Computed values

Task: estimate the r²SCAN result for Ru2Ga (I4/mmm).
Answer: average interband ε₂ between 800 and 2500 nm 47

Q: What does r²SCAN give for Pt5CuSi (P4/mmm)?
A: The average interband ε₂ between 800 and 2500 nm is 41.

Q: What does r²SCAN give for BaPdIn2Si (I4mm)?
A: The average interband ε₂ between 800 and 2500 nm is 15.

Q: What does r²SCAN give for Pd12ZnBi3 (P4/mmm)?
A: The average interband ε₂ between 800 and 2500 nm is 45.

Q: What does r²SCAN+rVV10 give for Y3CuTe2 (C2/m)?
A: The average interband ε₂ between 800 and 2500 nm is 23.

Q: What does r²SCAN give for ZrCu2Zn (P63/mmc)?
A: The average interband ε₂ between 800 and 2500 nm is 26.

Q: What does r²SCAN give for CaAu2Ge2 (I4/mmm)?
A: The average interband ε₂ between 800 and 2500 nm is 14.

Q: What does r²SCAN give for Sc3Rh2Ga3Ge (P-62m)?
A: The average interband ε₂ between 800 and 2500 nm is 32.

Q: What does r²SCAN+rVV10 give for La6SbSe2S3 (C2/m)?
A: The average interband ε₂ between 800 and 2500 nm is 21.

Q: What does r²SCAN give for Pd4Ag3Bi (I4/mmm)?
A: The average interband ε₂ between 800 and 2500 nm is 34.

Task: estimate the r²SCAN+rVV10 result for Y6SiTe5 (C2/m).
Answer: average interband ε₂ between 800 and 2500 nm 15

Task: estimate the r²SCAN result for Nb2Ir2In (P4/mbm).
Answer: average interband ε₂ between 800 and 2500 nm 32

Task: estimate the r²SCAN result for Pd5Ge (Cmmm).
Answer: average interband ε₂ between 800 and 2500 nm 54

Q: What does r²SCAN give for Fe3Ni4Al (I4/mmm)?
A: The average interband ε₂ between 800 and 2500 nm is 24.

Q: What does r²SCAN give for Zr6PtAl2 (P-62m)?
A: The average interband ε₂ between 800 and 2500 nm is 27.

Q: What does r²SCAN give for CaRu2SiP (I4mm)?
A: The average interband ε₂ between 800 and 2500 nm is 16.